Relaxed structures from a DFT study of these cases:
- Al in place of one W atom in the top plane of the W(100) surface
- Al in place of one W atom 1.5 Å below the W(100) surface
- Al in place of one W atom 3.1 Å below the W(100) surface
- Al in place of one W atom 4.6 Å below the W(100) surface

They can include metastable forms, forms that only their symmetry keeps from distorting, and reference structures, such as a clean host or a free molecule. Many lattices were held, and may come from another functional. Learned potentials proposed many of the starting structures, and made any amorphous part.

A slab (1 Al and 55 W atoms), relaxed in rev-vdW-DF2 with the first 16 atoms held:
56
Lattice="8.9724 0 0 0 8.9724 0 0 0 23" pbc="T T F"
W 2.243 0 5.5
W 6.729 0 5.5
W 0 2.243 5.5
W 4.486 2.243 5.5
W 2.243 4.486 5.5
W 6.729 4.486 5.5
W 0 6.729 5.5
W 4.486 6.729 5.5
W 0 0 7.086
W 4.486 0 7.086
W 2.243 2.243 7.086
W 6.729 2.243 7.086
W 0 4.486 7.086
W 4.486 4.486 7.086
W 2.243 6.729 7.086
W 6.729 6.729 7.086
W 2.243 0 8.656
W 6.729 0 8.657
W 0 2.243 8.662
W 4.486 2.243 8.675
W 2.243 4.486 8.656
W 6.729 4.486 8.657
W 0 6.729 8.658
W 4.486 6.729 8.662
W 4.486 0.006 10.25
W 2.249 2.243 10.25
W 4.486 4.48 10.25
W 0 0.002 10.252
W 6.723 2.243 10.25
W 0 4.485 10.252
W 2.245 6.729 10.252
W 6.728 6.729 10.252
W 2.245 0.002 11.803
W 6.727 0.002 11.804
W 0 2.243 11.804
W 2.245 4.484 11.803
W 6.727 4.485 11.804
W 0 6.729 11.805
W 4.487 6.729 11.804
W 4.486 2.243 11.859
W 2.228 2.243 13.431
W 6.744 2.243 13.431
W -0.001 4.488 13.447
W 4.486 4.5 13.431
W 2.241 6.73 13.446
W 6.732 6.73 13.448
W -0.001 8.969 13.448
W 4.486 8.957 13.431
W 2.246 0.007 14.829
W 6.72 0.009 14.83
W 0.002 2.241 14.833
W 2.245 4.483 14.83
W 6.722 4.483 14.83
W 0.005 6.725 14.827
W 4.488 6.725 14.833
Al 4.485 2.241 15.012

A slab (1 Al and 55 W atoms), relaxed in rev-vdW-DF2 with the first 16 atoms held:
56
Lattice="8.9724 0 0 0 8.9724 0 0 0 23" pbc="T T F"
W 2.243 0 5.5
W 6.729 0 5.5
W 0 2.243 5.5
W 4.486 2.243 5.5
W 2.243 4.486 5.5
W 6.729 4.486 5.5
W 0 6.729 5.5
W 4.486 6.729 5.5
W 0 0 7.086
W 4.486 0 7.086
W 2.243 2.243 7.086
W 6.729 2.243 7.086
W 0 4.486 7.086
W 4.486 4.486 7.086
W 2.243 6.729 7.086
W 6.729 6.729 7.086
W 2.244 0.005 8.651
W 6.733 0.001 8.662
W 0.001 2.243 8.658
W 4.479 2.243 8.65
W 2.244 4.482 8.651
W 6.733 4.485 8.662
W 0.002 6.729 8.663
W 4.481 6.729 8.663
W 6.722 2.243 10.244
W 0.003 4.489 10.249
W 4.492 4.488 10.24
W 6.73 6.729 10.247
W 0.003 8.97 10.249
W 4.492 8.971 10.24
W 2.242 2.243 10.288
W 2.241 6.729 10.25
W 4.494 2.243 11.789
W 8.924 2.243 11.813
W 2.265 4.519 11.8
W 6.753 4.489 11.821
W 4.477 6.729 11.821
W 8.954 6.729 11.832
W 2.265 8.94 11.8
W 6.753 8.97 11.821
W 0.079 0.027 13.439
W 4.522 0.011 13.388
Al 2.113 2.244 13.358
W 6.671 2.243 13.421
W 0.079 4.459 13.439
W 4.522 4.475 13.389
W 2.199 6.73 13.441
W 6.696 6.729 13.412
W 2.508 0.006 14.882
W 6.977 0.022 14.885
W 4.202 2.242 14.87
W 8.676 2.241 14.92
W 2.507 4.484 14.882
W 6.977 4.465 14.885
W 4.238 6.73 14.885
W 8.695 6.728 14.893

A slab (1 Al and 55 W atoms), relaxed in rev-vdW-DF2 with the first 16 atoms held:
56
Lattice="8.9724 0 0 0 8.9724 0 0 0 23" pbc="T T F"
W 2.243 0 5.5
W 6.729 0 5.5
W 0 2.243 5.5
W 4.486 2.243 5.5
W 2.243 4.486 5.5
W 6.729 4.486 5.5
W 0 6.729 5.5
W 4.486 6.729 5.5
W 0 0 7.086
W 4.486 0 7.086
W 2.243 2.243 7.086
W 6.729 2.243 7.086
W 0 4.486 7.086
W 4.486 4.486 7.086
W 2.243 6.729 7.086
W 6.729 6.729 7.086
W 2.246 0 8.671
W 6.729 0 8.661
W 4.482 2.243 8.659
W 8.971 2.245 8.657
W 2.245 4.486 8.702
W 6.732 4.486 8.671
W 4.482 6.729 8.659
W 8.971 6.728 8.657
W 4.492 0 10.247
W 8.965 0 10.244
W 2.24 2.226 10.237
W 6.729 2.238 10.248
W 4.51 4.486 10.233
W 8.957 4.486 10.239
W 2.24 6.747 10.237
W 6.729 6.734 10.248
W 2.255 0 11.813
W 6.74 0 11.816
W 4.458 2.263 11.811
W 8.968 2.25 11.813
Al 2.278 4.487 11.804
W 6.751 4.486 11.817
W 4.457 6.709 11.812
W 8.968 6.722 11.813
W 0.035 0 13.413
W 4.523 0 13.419
W 2.211 2.229 13.421
W 6.695 2.241 13.424
W 0.031 4.486 13.423
W 4.551 4.486 13.433
W 2.212 6.744 13.421
W 6.695 6.731 13.424
W 2.445 4.486 14.813
W 2.483 0.001 14.894
W 4.269 2.227 14.871
W 8.73 2.213 14.89
W 6.987 4.486 14.898
W 4.27 6.747 14.871
W 8.73 6.759 14.89
W 6.975 8.971 14.897

A slab (1 Al and 55 W atoms), relaxed in rev-vdW-DF2 with the first 16 atoms held:
56
Lattice="8.9724 0 0 0 8.9724 0 0 0 23" pbc="T T F"
W 2.243 0 5.5
W 6.729 0 5.5
W 0 2.243 5.5
W 4.486 2.243 5.5
W 2.243 4.486 5.5
W 6.729 4.486 5.5
W 0 6.729 5.5
W 4.486 6.729 5.5
W 0 0 7.086
W 4.486 0 7.086
W 2.243 2.243 7.086
W 6.729 2.243 7.086
W 0 4.486 7.086
W 4.486 4.486 7.086
W 2.243 6.729 7.086
W 6.729 6.729 7.086
W 2.246 0.016 8.644
W 2.246 4.47 8.644
W 4.5 6.729 8.645
W 8.955 6.729 8.646
W 6.731 0.005 8.662
W 4.489 2.243 8.661
W 8.964 2.243 8.662
W 6.732 4.481 8.662
W 2.243 2.243 10.247
W 6.728 2.243 10.246
W 0.024 4.508 10.242
W 4.469 4.504 10.244
Al 2.234 6.729 10.247
W 6.722 6.729 10.243
W 0.024 8.95 10.242
W 4.469 8.954 10.244
W 2.261 0.027 11.829
W 6.744 0.006 11.816
W 4.477 2.243 11.819
W 8.95 2.243 11.812
W 2.261 4.459 11.83
W 6.744 4.48 11.816
W 4.48 6.729 11.834
W 8.93 6.729 11.829
W 0.041 0.003 13.416
W 4.531 0.003 13.419
W 2.193 2.243 13.421
W 6.696 2.243 13.421
W 0.041 4.483 13.416
W 4.531 4.483 13.419
W 2.205 6.729 13.358
W 6.692 6.729 13.407
W 4.226 2.243 14.89
W 8.736 2.242 14.883
W 2.496 4.518 14.898
W 6.98 4.51 14.887
W 4.187 6.729 14.902
W 8.724 6.729 14.897
W 2.496 8.941 14.898
W 6.981 8.95 14.887
